First-principles data

Calculations on a Cu5Si3(11-21) slab (P63/mcm, hexagonal) with DFT-r2SCAN (remark: perhaps lowered by a distortion) yield a surface energy of 0.45 J/m².
Calculations on a SrCa3Al2Ge2O12(11-26) slab (R3m, rhombohedral) with r2SCAN+rVV10 yield a surface energy of 1.24 J/m².
With r2SCAN+rVV10, we obtain for a Be2SiTe4(213) slab (I-4, tetragonal) (remark: may be polar) a surface energy of 0.64 J/m².
With r2SCAN+rVV10, we obtain for a Cs4Te2Se3S(10-1) slab (Pm, monoclinic) a surface energy of 0.26 J/m².
With r2SCAN+rVV10, we obtain for an InSnSiAs(11-26) slab (R3m, rhombohedral) a surface energy of 0.92 J/m².
With DFT-r2SCAN, we obtain for the (130) surface of Hf3C2N (Immm) a surface energy of 1.77 J/m².
With DFT-r2SCAN, we obtain for a trirutile-type MgTa2O6(110) slab a surface energy of 1.05 J/m².
Calculations on an YCuZnAsP(0001) slab (P3m1, trigonal) with DFT-r2SCAN (remark: may be polar) yield a surface energy of 0.68 J/m².
Calculations on the (10-1) surface of PtZn4 (Cm) with DFT-r2SCAN yield a surface energy of 1.23 J/m².
Calculations on a PbLa2Se4(110) slab (I-42d, tetragonal) with DFT-r2SCAN yield a surface energy of 0.55 J/m².
With DFT-r2SCAN, we obtain for a Li4AgAuSb2(100) slab (P-4m2, tetragonal) a surface energy of 0.49 J/m².
With r2SCAN+U, we obtain for a Lu7BiMo4O24(221) slab (C2, monoclinic) a surface energy of 0.93 J/m².
Calculations on the (0001) surface of TiSiTe (P-3m1) with r2SCAN+rVV10 yield a surface energy of 0.20 J/m².
With DFT-r2SCAN, we obtain for the (110) surface of Cd2InAsS2 (Cmc21) a surface energy of 0.41 J/m².
With DFT-r2SCAN, we obtain for a SiO2(101) slab (P-421m, tetragonal) a surface energy of 0.87 J/m². In the lab, SiO2 (amorphous) shows a mean surface energy of 0.259 J/m² (296 K, surface enthalpy, dried precipitated silica gel, heat of solution calorimetry).
Calculations on a Lu3HfPt4Sn4(100) slab (P-43m, cubic) with DFT-r2SCAN yield a surface energy of 1.45 J/m².
With DFT-r2SCAN, we obtain for the (01-12) surface of V2CH (P-3m1) a surface energy of 2.27 J/m².
With DFT-r2SCAN, we obtain for the (110) surface of Mg3HgTe4 (P-43m) a surface energy of 0.32 J/m².
With DFT-PBEsol, we obtain for a Hf12Ti8Be2Ga5Sb9(11-20) slab (P-62m, hexagonal) a surface energy of 1.71 J/m².
With DFT-r2SCAN, we obtain for the (21-30) surface of hexagonal diamond Si (P63/mmc) a surface energy of 1.40 J/m². Experiment gives Si (Fd-3m) a surface energy of 1.23 J/m² ({111} implied).
Calculations on a B2AsP(102) slab (I-42d, tetragonal) with DFT-r2SCAN yield a surface energy of 1.83 J/m².
With r2SCAN+rVV10, we obtain for a CsTaI6(110) slab (C2/c, monoclinic) a surface energy of 0.19 J/m².
With r2SCAN+rVV10, we obtain for the (11-21) surface of KAl3SnP4 (P63mc) (remark: may be polar) a surface energy of 1.07 J/m².
Calculations on a Ti2NbC2(131) slab (C2/c, monoclinic) with DFT-r2SCAN yield a surface energy of 2.05 J/m².
With DFT-PBEsol, we obtain for a Tc4GeSi(102) slab (P4/mmm, tetragonal) a surface energy of 2.42 J/m².
With r2SCAN+rVV10, we obtain for the (112) surface of Sn5Te4Se (I4/m) a surface energy of 0.37 J/m².
Calculations on the (100) surface of GaAsO4 (Cmmm) with DFT-r2SCAN yield a surface energy of 0.54 J/m².
Calculations on a SrPd2Sn(10-14) slab (R-3m, rhombohedral) with DFT-PBEsol yield a surface energy of 0.72 J/m².
Calculations on a GeSi(10-17) slab (R-3m, rhombohedral) with DFT-r2SCAN (remark: may be polar) yield a surface energy of 1.35 J/m².
With DFT-r2SCAN, we obtain for a Ge3N4(321) slab (I-43d, cubic) a surface energy of 2.08 J/m².
With DFT-r2SCAN, we obtain for a Sr2MgTeO6(112) slab (C2/m, monoclinic) a surface energy of 1.36 J/m².
Calculations on a Cs2TlAsTe3(201) slab (P213, cubic) with r2SCAN+rVV10 yield a surface energy of 0.28 J/m².